low-density amorphous InGaZnO₄ (5.53 g/cm³), Ga atom (bonded to 4 O; 3.49 Å from the defect) at an O vacancy (charge +2; the missing O was bonded to 3 In; nearest metals In at 2.3 Å, In at 2.4 Å, In at 3.0 Å, Ga at 3.5 Å and In at 3.6 Å) by HSE06 on r2SCAN geometries (remark: such values missed their lab check; a learned potential made the glass; includes a lasting rearrangement of the glass) → quadrupole interaction constant C_Q of the ⁷¹Ga nucleus -15.9 MHz
bare Co(0001), tricarbonyl(trimethylenemethane)ruthenium adsorbed on a full inhibitor layer of 3-hexyne (bound by hexyne → C6H9* + ½ H2; 3.4 per nm²), less one molecule per cell,, 1.47 nm² cell by r2SCAN+rVV10 (remark: not checked against measurements; the reference layer relaxed to a lower form) → molecular adsorption energy (negative if bound) -0.82 eV
h-BN-like GaN constrained to flat layers with 41.7% cation-site Sc forming continuous columns along [0001], Ga₂₈Sc₂₀N₄₈ supercell, zero stress by r2SCAN+rVV10 → effective coordination number (ECN) of Ga 4.2, mean bond length at Ga sites 2.011 Å, effective coordination number (ECN) of Sc 4.7, mean bond length at Sc sites 2.135 Å, effective coordination number (ECN) of N 4.3, mean bond length at N sites 2.059 Å
reaction CH3CH(CH3)NCH(O)CHNCH(CH3)CH3* → iPr-dad* + O* on Ni(111), iPr-dad: 1,4-diisopropyl-1,4-diazabutadiene by harmonic transition-state theory on rev-vdW-DF2 (remark: this method missed its lab check on barriers) → log10 of the forward rate constant in s⁻¹ at 200 °C 8.9, log10 of the forward rate constant in s⁻¹ at 300 °C 9.6, log10 of the forward rate constant in s⁻¹ at 400 °C 10.1, log10(k_rev/s⁻¹) at 300 °C, per site at unit coverages -0.1
gas-phase ion-pair dissociation e⁻ + MnO(OH) → Mn(OH)⁺ + O⁻ + e⁻ by B2GP-PLYP-D3(BJ)//ωB97X-D3(BJ) (remark: not checked against measurements) → thermochemical onset at 0 K 9.96 eV
wurtzite CoO(0001) with 5.7 bridging OH per nm² (a model of cobalt's native oxide), reaction Ru(EtCp)2 → C14H17Ru* + H* (by C-H scission; Ru(EtCp)2 = bis(ethylcyclopentadienyl)ruthenium) at a full inhibitor layer of aniline (bound by aniline + OH* → C6H6N* + H2O; 3.6 per nm²), 1.40 nm² cell by r2SCAN+rVV10 (remark: an unconfirmed saddle) → q_Bader of the reacting Co atom at the transition state 1.19 e, q_Bader of the reacting O atom at the transition state -1.23 e, q_Bader of the reacting C atom at the transition state -0.40 e, q_Bader of the reacting H atom at the transition state 0.48 e
gas-phase reaction La(iPr-fmd)3 + HF → LaF(iPr-fmd)2 + HiPr-fmd, iPr-fmd: N,N'-diisopropylformamidinato by r2SCAN-D4//PBE0-D3(BJ) (remark: not checked against measurements) → reaction enthalpy ΔHr at T = 298 K -48.2 kJ/mol
otherwise clean Si(001)-2×1, reaction Ge2H5* → GeH2* + GeH3* (decomposition of an adsorbed fragment; the group's GeH3 moves to a surface Si atom that is two bonds from its site, and its Ge atom bonds to a surface Si atom that is three or more bonds from its site) at the two atoms of one dimer (Si-Ge2H5 and Si-H), 2.36 nm² cell by RPBE//r2SCAN+rVV10 (remark: not checked against measurements; other bonds change too; the surface rearranged as it relaxed) → E_rxn -0.17 eV
amorphous SiO₂ surface with OH at an areal density of 4.1 nm⁻², Si atom (in a molecule with no bond to the surface; bonded to 3 C and Cl) of intact adsorbed SiMe3Cl, surface coverage 0.69 nm⁻² by r2SCAN ΔSCF on r2SCAN+rVV10 geometries (remark: its lab check passed, but had no case like this; one small patch, and a learned potential made the glass; the surface is metastable, as it has a lower form) → Si 2p3/2 binding energy (referenced to the vacuum level of the adsorbate-free surface, calibrated to one measured line) 106.77 eV, XPS chemical shift of Si 2p3/2 from the substrate component -2.09 eV, initial-state part of BE(Si 2p3/2) − BE(substrate Si 2p3/2) -1.71 eV, final-state contribution to the Si 2p3/2 core-level shift relative to the substrate peak -0.38 eV
initially clean W(110) with 14.2 H atoms added per nm², recoil ejection of W from the surface, kick along the outward normal to the W atom, which has 10 W-W and 3 W-H bonds to the surface and lies 1.10 Å below the highest atom, 0.85 nm² cell at 0 K, one trajectory after a recoil of 11.39 eV by r2SCAN molecular dynamics → height of the W atom above its initial position at 16.19 fs 0.55 Å, height of the W atom above its initial position at 31.59 fs 1.02 Å, height of the W atom above its initial position at 48.99 fs 1.51 Å, height of the W atom above its initial position at 69.98 fs 2.02 Å, height of the W atom above its initial position at 96.1 fs 2.53 Å, height of the W atom above its initial position at 129.1 fs 3.03 Å
initially clean Ru(0001) after adsorption of 1.3 S atoms per nm², 0.76 nm^2 surface supercell by r2SCAN+rVV10 (remark: from a provisional projection) → mean S-Ru ICOHP (added S bonded to 3 Ru, in an hcp hollow) -3.42 eV, mean S-Ru bond order ICOBI (added S bonded to 3 Ru, in an hcp hollow) 0.56
an O vacancy holding one H in amorphous Ga-Zn oxide (Ga:Zn = 1:5), charge 0, with H bonded to Zn at 1.62 Å, Zn at 1.73 Å, and 2.55 Å from the nearest O by r2SCAN meta-GGA (remark: a learned potential made the glass) → net Bader charge of H -0.44 e
CH₂C(CH)N* dissociation to CH₂C(C)N* + H* over the hexagonal MoSi₂(101̄1) surface with Si termination by harmonic transition-state theory on optB88-vdW//rev-vdW-DF2 (remark: the same calculation in rev-vdW-DF2 missed its lab check on barriers; the surface itself rearranges; the barrier may be far too high, as the path may not begin at the reactant's lowest pose) → log10 of the forward rate constant in s⁻¹ at 200 °C 4.1, log10 of the forward rate constant in s⁻¹ at 300 °C 5.7, log10 of the forward rate constant in s⁻¹ at 400 °C 6.8, log10(k_rev/s⁻¹) at 300 °C, per site at unit coverages 7.1
amorphous oxide of Ga and Zn in the atomic ratio 5:1, Ga atom (bonded to 5 O; 3.61 Å from the defect) at interstitial H (charge +1; as a hydroxyl; nearest metals Ga at 2.4 Å, Ga at 2.6 Å, Ga at 2.6 Å, Ga at 2.8 Å and Ga at 3.4 Å) by LAK on r2SCAN geometries (remark: such values missed their lab check; a learned potential made the glass; includes a lasting rearrangement of the glass) → quadrupole interaction constant C_Q of the ⁷¹Ga nucleus 15.0 MHz
interstitial O at the Σ3 (111)[1-10] symmetric tilt grain boundary in fluorite NiSi2, areal solute density 1/0.88 nm⁻² by DFT (PBEsol) (remark: not checked against measurements) → Rice-Wang change in work of separation per solute atom, solute at its most stable site on either fracture surface (negative if embrittling) 0.20 eV
HfZrO₄ (Pc), vacancy–Al complex (V_O–Al_Hf), polar orthorhombic phase, Hf and Zr in alternate (001) planes, charge 0, spin 1/2, on the O site with 2 Hf and 2 Zr at a mean 2.19 Å, about C1 symmetry, nucleus: O with 2 Zr at 2.04 to 2.12 Å and 1 Hf at 2.14 Å, 5.13 Å from the atom with the most spin by PBEsol on HSE06 geometries → ¹⁷O hyperfine coupling (Axx + Ayy + Azz)/3 -8.74 MHz, axial component of the ¹⁷O hyperfine tensor, (A∥ − A_iso)/2 -1.83 MHz, ¹⁷O nuclear quadrupole coupling e²Qq/h 1.70 MHz, atomic spin population (Voronoi partitioning) 0.014 electrons